Simulation summary

β-gallia, Sc$_{\mathrm{Ga}}$, octahedral Ga position, charge q = 0, defect density 1e20 cm⁻³ | r²SCAN + T-matrix and Boltzmann transport (remark: this method missed its lab check; the longest shear waves are probably too slow) | defect contribution to the mean phonon scattering rate at 1 THz 0.051 ns⁻¹
zinc blende carborundum, Ga$_{\mathrm{C}}$, q = +2, S = 3/2, without phonon–carrier scattering, n$_{def}$ = 1×10²⁰ cm⁻³ | HSE06 (partly with r²SCAN force constants) + T-matrix and Boltzmann transport (remark: the same calculation in r2SCAN missed its lab check on dopants that give free carriers; the defect's scattering is probably a little low; leaves out scattering by the defect's spin or reorientation; from a small supercell, whose images affect the defect strongly) | defect contribution to the mean phonon scattering rate at 2 THz 0.76 ns⁻¹ | defect contribution to the mean phonon scattering rate at 3 THz 10 ns⁻¹ | defect contribution to the mean phonon scattering rate at 4 THz 570 ns⁻¹ | defect contribution to the mean phonon scattering rate at 6 THz 55 ns⁻¹ | defect contribution to the mean phonon scattering rate at 8 THz 130 ns⁻¹ | defect contribution to the mean phonon scattering rate at 12 THz 130 ns⁻¹